Calculated properties

Sr2Mn2SnO8 (C2/m) by PET-OMat-S+D3(BJ) (machine-learned potential) (remark: without LO-TO splitting) → highest phonon wavenumber at q = 0 (without LO–TO splitting) 626 cm^-1
Ga4Al2P5As (P3m1), neutral vacant Ga site (VGa) (site 1 of 4), 36-atom cell, chemical potentials of the pure elements by DFT-PBEsol (remark: doubtful) → E_f 4.14 eV